Computed values

Task: estimate the PBEsol result for Zr5Cr in P4/mmm.
Answer: calculated band gap 0.00 eV